When ScAsS3 (R3c, no. 161) is calculated with BLYP, the calculated band gap is 1.5 eV.